Simulation summary

crystal	symmetry	theory	result
Y2ScAg6	#12	DFT (r2SCAN)	nearest neighbours (Ag–Ag) 2.89 Å; nearest neighbours (Sc–Ag) 2.96 Å; nearest neighbours (Y–Ag) 3.00 Å
Ca4Pt2Cu	#166	DFT (r2SCAN)	electrons per atom (filled shells, Pt 5d) 9.5; band centre from the Fermi level (filled shells, Pt 5d) -3.13 eV; electrons per atom (filled shells, Cu 3d) 9.9; band centre from the Fermi level (filled shells, Cu 3d) -2.91 eV
La3Mg2Pd3In	#38	DFT (r2SCAN)	absorption of a small sphere in water (400 to 700 nm) 23 μm²/μm³; absorption of a small sphere in water (700 to 1350 nm) 6.0 μm²/μm³
Ba8As3P2	#10	r²SCAN+rVV10	field gradient Vzz (P) 1.82 ×10²¹ V/m²; field gradient's asymmetry (P) 0.27